Formula, Functional, Remark, Result
hafnium ditelluride/single-layer MoSi2N4 contact, r2SCAN+rVV10 with HSE06 band edges, "this method failed a lab check: a barrier's change between two contacts, against spectra", electron barrier 1.22 eV; hole barrier 1.16 eV
"trigonal zirconium disulfide (0001)/hexagonal zinc sulfide (0001)A, fit 2", r2SCAN+rVV10, -, work of separation 0.307 J/m²; shortest distance across 2.13 Å; interface dipole 0.867 eV
SnS2 on WSi2N4, r2SCAN+rVV10, -, binding energy 16.2 meV/Å²; spacing 3.34 Å; interface dipole 0.100 eV
Fd-3m YPt2(110) on F-43m ZnS(110), r2SCAN+rVV10, this method failed a lab check: work of separation, work of separation 1.52 J/m²
fcc gold(111)/β′-TaRu(110), r2SCAN+rVV10, -, work of separation 3.44 J/m²; shortest distance across 2.67 Å; contact potential 0.465 eV
"fcc platinum(111)/orthorhombic hafnium disilicide (001), fit 4", r2SCAN+rVV10, -, work of separation 4.58 J/m²; shortest distance across 2.31 Å; contact potential 1.39 eV
"cubic cadmium fluoride (111)/tetragonal zinc fluoride (100), fit 2", r2SCAN+rVV10, -, work of separation 0.783 J/m²; shortest distance across 1.95 Å; interface dipole -1.04 eV
rhombohedral alumina(01-12)/chalcopyrite CuBS2(101), r2SCAN+rVV10, -, work of separation 0.766 J/m²; shortest distance across 1.39 Å; interface dipole -1.07 eV